Simulation summary

Compound & Space group & System & Method & Remark & Result \\
\hline
GaAs & F$\bar{4}$3m & Ga-site Sn at the (111) ISF, charge +1 & r2SCAN (VASP) & - & Bader charge of Sn at the site nearest the fault plane 0.8 e; minimum Sn–As separation for the site nearest the fault plane 2.602 Å; off-site shift Δr(Sn) at the site closest to the fault 0.00 Å; Bader charge on Sn in the bulk-like region far from the fault 0.8 e; shortest Sn–As bond length far from the fault 2.599 Å; distance of the Sn atom from its ideal site in the bulk-like region far from the fault 0.00 Å \\
bare Ru(0001) & - & reaction Hf(NEtMe)4 → C12H31HfN4* + H* (by C-H scission; Hf(NEtMe)4 = tetrakis(ethylmethylamido)hafnium) at a full inhibitor layer of aniline (bound by aniline → C6H6N* + ½ H2; 1.9 per nm²), less one molecule per cell,, 1.57 nm² cell & r2SCAN+rVV10 & - & C–H distance between the reacting atoms in the transition state 1.53 Å; H–Ru distance between the reacting atoms in the transition state 1.61 Å; C–Ru distance between the reacting atoms in the transition state 2.27 Å \\
gas-phase silylation Si(CH3)3(N(CH3)2) + SiH4 → CH3N(CH3)Si(CH3)2SiH3 + CH4 & - & - & CCSD(T)//ωB97X-D3(BJ) & not checked against measurements & ΔH‡(298 K) relative to separated reactants on the singlet surface 311.0 kJ mol⁻¹ \\
the reaction AlH(CH3)2Cl* + Ti(CH3)Cl2* → Al(CH3)2Cl* + TiH(CH3)Cl2* on Al-terminated Al3Ti(110) & - & - & harmonic transition-state theory on optB88-vdW//rev-vdW-DF2 & the same calculation in rev-vdW-DF2 missed its lab check on barriers; an adsorbate has partly split; the program warned about an electronic state; only an estimate, as no saddle converged & 300 °C reverse rate constant per site at unit coverages, log10(k/s⁻¹) 1.4 \\